Computed values

r²SCAN+rVV10 with PBEsol's Born charges and ε∞ predicts that a (110) superlattice of rutile TiO2 and GeO2 (2 and 2 cation planes in turn, stress-free, space group Pmma, the ideal rutile cell's axes a ≤ b, single domain at 0 K and fixed strain) (remark: this method missed its lab check; the soft mode is very sensitive to the pseudopotentials; undoped rutile TiO2 comes out much too soft) has a lowest principal static permittivity of 26.3, a middle principal static permittivity of 46.6 and a highest principal static permittivity of 132.
r²SCAN+rVV10 predicts that an O atom (bonded to C, and to Cu of the surface) of intact adsorbed acetone on bare Cu(111) surface (adsorption density 1.14 nm⁻²) has a bond length O-C of 1.23 Å, a bond length O-Cu (to the surface) of 2.07 Å and a height above the adsorbate-free surface's top heavy atom of 2.1 Å.
PBEsol predicts that wurtzite AlN doped with 33.3% La on the cation sites ((0001) film, -1% biaxial strain, one Al$_{32}$La$_{16}$N$_{48}$ SQS) (remark: not checked against measurements) has a lattice constant a of 3.343 Å and a lattice constant c of 5.436 Å.
r2SCAN gives Cl at the (11-22)[1-100] symmetric tilt boundary in hexagonal close-packed Ru (occupying Ru lattice sites, 1.06 solutes per nm²) a shortest Cl-Ru distance of 2.29 Å, a Bader charge of the Cl solute of -0.50 e and an expansion normal to the boundary, relative to the clean one of 0.02 Å.
r2SCAN gives an In atom (bonded to 5 O; to 6 O without the defect; 2.17 Å from the defect) at an O vacancy (charge +2; the missing O was bonded to 2 In and 1 Zn; nearest metals In at 2.2 Å, Zn at 2.5 Å, Ga at 2.9 Å, In at 3.4 Å and Zn at 3.5 Å) in non-crystalline InGaZnO$_4$ formed by cooling at 3 kelvin per picosecond (remark: such values missed their lab check, which had only other elements; a learned potential made the glass) a quadrupole coupling C_Q of ¹¹⁵In of -262 MHz and a field-gradient asymmetry η of 0.38.
r2SCAN predicts that Mg-doped GaAs (F-43m, 6.25% of Ga sites substituted, 1.4×10²¹ cm⁻³) (periodic dopants in charge state q = 0, undoped lattice parameters from r2SCAN, w/o SOC) (remark: not checked against measurements) has a dopant scattering potential for holes (rms matrix element times cell volume, between states 0.78 Å⁻¹ apart and 0.29 eV from the band edge) of 50 eV Å³.
PBE0-D3(BJ) gives the gas-phase reaction Hf(CH3O)(MeCp)2(CH3) → Hf(cyclo[C(CH2)CHCHCHCH])(MeCp)(CH3) + CH3OH (remark: the same calculation in ωB97M-V missed its lab check on main-group barriers; the saddle lies below the separated products) an activation enthalpy at 298 K (one step) of 188.2 kJ/mol and an activation entropy at 298 K and 1 bar (one step) of -26 J/(mol K).
r²SCAN-D4//ωB97X-D3(BJ) gives the gas-phase dissociative electron attachment e⁻ + GaMe(PH3) → Ga(PH3) + CH3⁻ (remark: not checked against measurements) a thermochemical threshold energy at 0 K of 2.39 eV.